Task: estimate the N12 result for Sb substituting for Hf (4-fold site) in HfZrS3Te [P2/m] (1 in 4) (remark: doubtful: it includes the strain energy of another functional's geometry).
Answer: ΔE_sub 3.68 eV